Simulation summary

formula & space group & case & theory & remark & result \\
\hline
a shorted capacitor of monoclinic (P21/c) ZrO2 (001) between RuAl(110) electrodes & - & 8 cation planes thick, clamped to the polar phase's lattice, twofold axis a along the polar phase's long axis, CsCl-type RuAl strained to fit the film, abrupt single-domain model & LDA on r²SCAN+rVV10 geometries & the same calculation in HSE06 missed its lab check & interfacial EC − EF (top and bottom average) 0.84 eV; average p-type Schottky barrier height of the two interfaces 2.75 eV \\
Ru(0001), with a quarter layer of O in hcp hollows (2×2) & - & band of the umbrella of CH3 bonded to Al and Ru (one mode per cell) at the reacting site after the step AlMe3 → AlMe2* + Me*, 1.0 nm² cell & rev-vdW-DF2 & such values missed their lab check in r2SCAN+rVV10; the product may have lower forms & harm. freq. 1186 cm^-1 \\
Si & Fd-3m & interstitial Ag at the Frank partial of interstitial type, Burgers vector 1/3⟨111⟩, line along ⟨110⟩, fault plane (111), core structure: 5/7 ring, with every atom fourfold, one defect per 15.4 Å of line & r²SCAN & this method missed its lab check & binding energy to the dislocation (positive = attractive) at a Fermi level 0.16 eV above the VBM 1.05 eV; binding energy to the dislocation (positive = attractive) at a Fermi level 0.42 eV above the VBM 1.12 eV \\
regular O atom near the interface of SiO₂ on Si(110) & - & 1.0 Å into the amorphous SiO2 from interface 2, total charge +1, reaction: H in a bond of the channel → H on the interface's O & r²SCAN & one path at one site in one model; not checked against measurements & Ea,fwd 1.55 eV; reverse barrier 1.55 eV; EFS − EIS 0.00 eV \\
amorphous In-Ga-Zn oxide (In:Ga:Zn = 3:2:1) & - & O atom (bonded to 1 In and 2 Ga; 3.14 Å from the defect) at an O vacancy holding one H (charge -1; as H on metal; the missing O was bonded to 1 In, 1 Ga and 1 Zn; nearest metals Zn at 1.9 Å, Ga at 1.9 Å, In at 2.2 Å, Ga at 3.2 Å and In at 3.7 Å) & r²SCAN & not checked against measurements; a learned potential made the glass; metals trap two of the electrons, and in HSE06 such forms are almost never as stable as charge +1; without the cell's charged background, about 0.2 eV higher per unit of positive charge; with the core hole its sign may differ & initial-state O 1s binding energy relative to the average for oxygen in the defect-free film 0.26 eV; initial-state ΔBE(O 1s) vs. the same atom without the defect -0.03 eV \\
amorphous In-Ga-Zn-O (In:Ga:Zn = 4:1:1) & - & Zn atom (bonded to 4 O; 3.67 Å from the defect) at an O vacancy holding one H (charge -1; as H on metal; the missing O was bonded to 3 In; nearest metals In at 2.0 Å, In at 2.1 Å, In at 2.3 Å, In at 3.1 Å and In at 3.3 Å) & r²SCAN & such values missed their lab check; a learned potential made the glass; metals trap two of the electrons, and in HSE06 such forms are almost never as stable as charge +1; includes a lasting rearrangement of the glass & electric quadrupole interaction constant C_Q(⁶⁷Zn) 26.8 MHz; quadrupole asymmetry parameter η 0.68 \\
gaseous Cr(CO)4(N2) & - & name: tetracarbonyl(dinitrogen)chromium & B2GP-PLYP-D3(BJ)//ωB97X-D3(BJ) & this method's vertical and adiabatic electronic energies are in an impossible order, so at least one is poor & vertical ionisation energy (VIE) 8.80 eV \\
attack of two HF molecules in water that cleaves the Zr–O bond of Zr(OH)₃-OZr(OH)₃ (a molecular model of ZrO₂) & - & 3 extra explicit H2O, [etchant] = 1 M (pre-associated), not the lowest path found, metal first coordinates the incoming group & ωB97M-V/C-PCM//B3LYP-D4 & this method missed its lab check; the metal has fewer neighbors than in many solids, so may react far more easily than its film; the metal may hold too few waters; ωB97M-V's barriers on metals are below measured ones; forms with a further bridge, which can be much lower, were left out & largest free energy barrier at 25 °C measured from the reactants or any preceding minimum 66.5 kJ/mol \\
the reaction CH3CH2C(O)CHCCCH* → CH2CH2C(O)CHCCCH* + H* on Ir(100) & - & - & optB88-vdW//rev-vdW-DF2 & not checked against measurements & reaction energy with each species adsorbed separately -0.32 eV \\
wurtzite InN & P6₃mc & Re substituting for In (Re_In), μ_Re = -0.07 eV and μ_In = 0 eV, referenced to the elements & r²SCAN with HSE06 band edges & an unsure finite-size correction; not checked against measurements & defect formation energy at the valence band maximum (q = +4) -3.18 eV; formation energy ΔEf with the Fermi level at the center of the bandgap -1.83 eV \\
Ge_2O≡Ge dangling bond near the Ge(001)/GeO₂ interface & - & 0.9 Å into the Ge from interface 1, total charge 0, reaction: among the atoms of Ge-H + HCl, a step that breaks Ge-H and O-H and forms Ge-Cl and H-H & r²SCAN & one path at one site in one model; a more direct path may be much lower; not checked against measurements & relative energy of the transition structure (zero: neutral passivated defect alone + gaseous HCl) 1.46 eV \\
formation of SiH₃SiH₂SiH₂* and H* from Si₃H₈* on the Co/Si-terminated CoSi(100) slab with PF₃ preadsorbed at a surface density of 4.3 nm⁻² & - & slab cell with a surface area of 1.17 nm² & rev-vdW-DF2 & this method missed its lab check on clean surfaces' barriers; the clean surface's value is doubtful & TS energy shift, covered minus clean surface, gas-referenced 2.19 eV \\
zincblende BN & - & Mn substituting for B (Mn_B), charge -1, spin 5/2, about Td symmetry, nucleus: B with 4 N at 1.56 to 1.57 Å, 3.61 Å from the atom with the most spin, mean of 6 alike & r²SCAN on HSE06 geometries & in a test radical the isotropic part was over 25% off the all-electron value & isotropic ¹¹B hyperfine coupling constant -0.06 MHz; axial part b of the boron-11 hyperfine tensor (where A∥ = a + 2b) 0.53 MHz \\
reaction Al(acac)I* → AlI* + acac* on Al-terminated Ni2Al3(10-11) & - & acac: acetylacetonate & harmonic transition-state theory on rev-vdW-DF2 & this method missed its lab check on barriers & log10 of the rate constant of the forward reaction in s⁻¹ at 200 °C 2.8; log10 of the rate constant of the forward reaction in s⁻¹ at 300 °C 4.7; log10 of the rate constant of the forward reaction in s⁻¹ at 400 °C 6.1; log10 of the reverse rate constant in s⁻¹ at 300 °C, per site at unit coverages 5.5 \\
cubic Y2O3 & Ia-3 & Zn on Y's site, on the Y site with 6 O neighbours at a mean 2.28 Å, net spin 1 μB at charge -2 and 0 μB at charge -3 & DD-r²SCAN & it has rearranged away from the named sites; one charge is never the lowest (negative U) & mass-weighted lattice relaxation ΔQ between the -2 and -3 charge states 3.70 amu^½ Å; peak atomic displacement for the -2/-3 charge-state pair 0.57 Å \\
first transition state for breaking the Si-N bond of the cluster Si(OH)₂F-NHSiH₃ (modelling silicon nitride) with OH⁻ and N(CH₃)₄⁺ in water & - & 3 further explicit waters, etchant at 1 mol/L, its parts already together, associative path; at this point: Si-O forms and 2 H transfers & B3LYP-D4/C-PCM & - & Si–N_LG distance (LG: leaving group) 1.721 Å; imaginary-mode frequency νi (magnitude) 142 cm^-1; interatomic distance r(Si-O) for the developing bond 2.229 Å; angle between the forming bond and the leaving-group bond 81 deg \\